| Crystal | Space group | Case | Theory | Remark | Surface energy per unit area [J/m2] |
|---|---|---|---|---|---|
| LaZrAs | P4/nmm | (100) surface, 10.4 Å film | mBEEF | doubtful: it includes the strain energy of another functional's geometry | 1.19 |
| NaFeF3 | Pnma | (100) surface, 8.5 Å film | SevenNet-l3i5 (machine-learned potential) | - | 0.44 |
| (001) Ti6C2O surface | P4_2/mnm | thickness t = 4.6 Å | r2SCAN+D3(BJ)-ATM | - | 3.46 |
| CaMgAu2 | R-3m | (11-20) surface, 11.6 Å film | r2SCAN+SOC | doubtful: it includes the strain energy of another functional's geometry | 0.91 |
| (110) VZr4CN4 surface | I4mm | thickness t = 9.0 Å | r2SCAN | - | 1.48 |
| (101) AlAu8 surface | I4/mmm | thickness t = 7.2 Å | HSE06 | doubtful: it includes the strain energy of another functional's geometry | 0.99 |
| (100) Cu5NiPt4 surface | C2/m | thickness t = 13.0 Å | HSE06 | doubtful: it includes the strain energy of another functional's geometry | 1.70 |
| (010) AlGa2BAs4 surface | Cm | thickness t = 7.7 Å | PBEsol | - | 0.66 |
| (100) CdAg2SiTe4 surface | I-42m | thickness t = 6.3 Å | MACE-MPA-0+D3(BJ) (machine-learned potential) | - | 0.42 |
| (010) GaAu5Sc6 surface | Cmmm | thickness t = 14.3 Å | HISS | doubtful: it includes the strain energy of another functional's geometry | 1.21 |
| (11-20) InZnMoF6 surface | P312 | thickness t = 8.2 Å | r2SCAN+rVV10 | doubtful: it includes the strain energy of another functional's geometry | 0.61 |
| (001) Ti3Sc surface | Pmmn | thickness t = 15.7 Å | PBEsol | - | 1.72 |
| (100) Pd4Pt4Mg surface | I4/mmm | thickness t = 8.3 Å | EAM (force field) | - | 1.87 |
| (110) Rh5V4 surface | I4/mmm | thickness t = 11.3 Å | PET-OMat-S (machine-learned potential) | - | 2.74 |
| (100) Al2Pt5Mg surface | I4/mmm | thickness t = 6.0 Å | r2SCAN | - | 1.78 |
| (100) BiPd8Pt2 surface | C2/m | thickness t = 13.8 Å | HSE06 | doubtful: it includes the strain energy of another functional's geometry | 1.85 |